the aqueous equilibrium [GaF3(H2O)3] ⇌ [GaF3(OH)(H2O)2]⁻ + H⁺ was studied in ωB97M-V/C-PCM//B3LYP-D4 with no outer waters and a literature proton hydration energy (remark: the same calculation in ωB97M-V/SMD missed its lab check), where its −log K_a at 25 °C equals 5.9.

the first transition state in the aqueous cleavage of the B-O bond of B(OH)2-OSi(OH)3 (a cluster model of borosilicate glass) by acid hydrolysis with H3O⁺ (no further explicit waters, etchant at 1 mol/L, associative path; at this point: B-O forms) was studied in B3LYP-D4/C-PCM, where its B–O(leaving group) distance equals 1.493 angstrom, its magnitude of the imaginary frequency ν‡ equals 237 cm⁻¹, its d(B–O) of the forming bond equals 1.974 angstrom and its entering group–reaction centre–leaving group angle equals 94 °.

Within DFT (PBEsol), substitutional hafnium (Hf(Co)) in α-cobalt metal (remark: the same calculation in RPBE missed its lab check) is found to have a relaxation volume of 8.2 Å3, a formation energy sensitivity to equibiaxial tensile strain in the (001) plane, ∂E_form/∂ε of -165 meV/% and a strain coefficient of the formation energy for uniaxial stress along [100], tension positive of -48 meV/%.

Within r2SCAN meta-GGA, a substitutional lithium impurity at the cobalt site (Li(Co)) in cobalt disilicide in Fm-3m, cubic (remark: not checked against measurements) is found to have a defect formation energy of dissolved Li, chemical potentials fixed by bulk Li and bulk Co of 2.30 eV.

the gas-phase reaction Sc(OiPr)3 + NH3 → Sc(NH2)(OiPr)2 + iPrOH was studied in r²SCAN-D4//PBE0-D3(BJ) (remark: not checked against measurements; the saddle lies below the separated products; the reactants first form a complex; the barrier from the reactants' complex may be much higher), where its single-step enthalpy barrier at 298 K from separated reactants equals -34.9 kJ mol⁻¹.

Within r²SCAN+rVV10, AlCl3 adsorbed on AlN(0001), with three F for every four top Al atoms (coverage 1.00 per nm², intact) (remark: partly dissociated, with a bond stretched by over 18%; the slab has an unscreened polarization field; at best metastable, as a reacted form is lower in r2SCAN+rVV10; a bond of the surface opens) is found to have a min. d(Cl–Al), adsorbate Cl to surface Al of 2.21 angstrom, a min. d(Al–F), adsorbate Al to surface F of 1.76 angstrom and a largest adsorption-induced change in Al-Cl bond length of 0.493 angstrom.

the aqueous cleavage of the Si-N bond of Si(NH2)2-NH in the ring Si(NH2)2NH(SiH2NH) (a cluster model of silicon nitride) by F⁻ (3 further explicit waters, etchant at 1 mol/L, associative path) was studied in LC-ωPBE-D3(BJ)/SMD//B3LYP-D4 (remark: this method missed its lab check; the change with temperature is unreliable; ωB97M-V's Si-N barriers are far below those from measured etch rates), where its log10 k (Eyring, per bond, k in s⁻¹, 80 °C, 1 M etchant) equals 2.3.

the gas-phase reaction Pt(PMe3)3 → Pt(PMe3)2 + PMe3 was studied in a collision-limit estimate on PBE0-D3(BJ) (remark: not checked against measurements), where its log10 of the upper-bound first-order rate constant (s⁻¹) in the high-pressure limit at 200 °C equals 6.1, its log10 of the upper-bound first-order rate constant (s⁻¹) in the high-pressure limit at 300 °C equals 8.2 and its log10 of the upper-bound first-order rate constant (s⁻¹) in the high-pressure limit at 400 °C equals 9.7.

Within DD-r²SCAN, a substitutional palladium impurity at the aluminum site (Pd(Al)) in sapphire (aluminum(III) oxide) (in its lowest form at each charge) (remark: not checked against measurements) is found to have a lowest diagonal component of the elastic dipole tensor in its principal axes, for charge state +1 and a Fermi level at the valence band edge (positive if it swells the crystal) of 5.9 eV, a second-largest principal value of the elastic dipole tensor P_ij at q = +1 with the Fermi level at the valence band edge (positive sign for expansion) of 5.9 eV and a maximum eigenvalue of the elastic dipole tensor P_ij for q = +1 and E_F = E_VBM (positive = expansive) of 13.4 eV.

the isolated neutral Ne–V diatomic system (lowest electronic state found, relative to the separate atoms) was studied in scalar-relativistic r²SCAN (remark: not checked against measurements), where its interatomic potential at 0.4 Å equals 1001.8 eV, its interatomic potential at 0.45 Å equals 713.4 eV, its interatomic potential at 0.5 Å equals 512.0 eV and its interatomic potential at 0.6 Å equals 278.7 eV.

CH2C(C)CHC(ads) → CH2CCHC(ads) + C(ads) on Ru(0001) was studied in harmonic transition-state theory on optB88-vdW//rev-vdW-DF2 (remark: the same calculation in rev-vdW-DF2 missed its lab check on barriers), where its log10 of the forward rate constant in s⁻¹ at 200 °C equals -2.2, its log10 of the forward rate constant in s⁻¹ at 300 °C equals 0.5, its log10 of the forward rate constant in s⁻¹ at 400 °C equals 2.4 and its lg(k_rev/s⁻¹) at 300 °C, site-normalised, unit coverages equals 1.1.

gaseous Mo(CO)(PH3) (name: carbonyl(phosphine)molybdenum) was studied in ωB97M-V//ωB97X-D3(BJ) (remark: not checked against measurements; a ground state's spin is unsure; spin-contaminated; the neutral has a lower form), where its EA (vertical) equals 0.66 eV.

A free-standing 0.75 nm thick (100) film of RuAl in Pm-3m (5 atomic layers, both faces Al-terminated, 300 K, current along [011]) was studied in RPBE on rescaled r²SCAN geometries (remark: not checked against measurements), where its conductance per unit width in the ballistic limit equals 4.51 G₀/nm, its area-normalized ballistic conductance equals 0.463 ×10¹⁵ S/m², its ballistic conductance per unit area normalised by its bulk value equals 0.349 and its σ/σ_bulk (same constant τ) equals 0.451.

The reaction Ga* + 3 F* + 2 CH3OH(g) → Ga vacancy + GaF(OCH3)2(g) + 2 HF(g) at a top Ga atom (originally bonded to 3 F and 2 O) on fluorinated β-Ga2O3(010), with 11.6 F per nm² (1.37 nm² cell) was studied in ωB97M-V//r²SCAN+rVV10 (remark: r2SCAN+rVV10 missed its lab check on which materials etch; the surface is metastable, as it has a lower form), where its energy change of the overall reaction per etched atom equals 5.37 eV.

RhH(CO)(a) → RhH(a) + CO(a) on the rhodium (111) surface was studied in harmonic transition-state theory on optB88-vdW//rev-vdW-DF2 (remark: the same calculation in rev-vdW-DF2 missed its lab check on barriers), where its log10 of the forward rate constant in s⁻¹ at 200 °C equals 10.6, its log10 of the forward rate constant in s⁻¹ at 300 °C equals 11.1, its log10 of the forward rate constant in s⁻¹ at 400 °C equals 11.4 and its lg(k_rev/s⁻¹) at 300 °C, site-normalised, unit coverages equals 11.3.

Within HSE06 on r²SCAN geometries, an O atom (bonded to 1 In, 1 Ga and 2 Zn; 3.17 Å from the defect) at interstitial H (charge -1; as H on metal; nearest metals Zn at 1.6 Å, In at 2.1 Å, Zn at 2.8 Å, In at 3.0 Å and Ga at 3.3 Å) in amorphous InGaZnO4 (a-InGaZnO4) (remark: such values missed their lab check; a learned potential made the glass; usually not the lowest form at this charge) is found to have a ¹⁷O NMR quadrupolar coupling parameter C_Q of 3.74 MHz.